Computed values

* corundum (aluminum oxide), gold-for-aluminum substitution ($\mathrm{Au_{Al}}$), defect charge -2, Au in a relaxed off-site position, scattering by free carriers excluded, 1e20 defects per cm³: r2SCAN + T-matrix and Boltzmann transport (remark: this method missed its lab check on dopants that give free carriers; the defect's scattering is probably a little low) κ$_{lat}$ perpendicular to c at 300 K 23.9 W/m-K, lattice thermal conductivity along the c axis at 300 K 25.3 W/m-K